Crystal, Space group, Method, Remark, Result
Rb2HfCl4Br2, I4/mmm, r²SCAN, doubtful, harmonic average of the effective mass of holes over crystal directions 1.425 mₑ
RbAu3Te2, P-3m1, r2SCAN+rVV10, -, harmonic average of the effective mass of holes over crystal directions 0.449 mₑ
Cu2GaAlS3Se, P1, GGA-PBEsol, -, harmonic average of the effective mass of holes over crystal directions 0.406 mₑ; polycrystalline shear modulus in the Voigt-Reuss-Hill approximation 35.23 GPa; E_VRH 92.82 GPa; Poisson's ratio (Hill) 0.318; polycrystalline P-wave velocity 5.484 km/s
In2Al4P5As, P3m1, GGA-PBEsol, -, harmonic average of the effective mass of holes over crystal directions 0.311 mₑ; polycrystalline shear modulus in the Voigt-Reuss-Hill approximation 39.03 GPa; E_VRH 100.1 GPa; elastic stiffness coefficient c11 136.1 GPa; elastic stiffness coefficient c12 50.64 GPa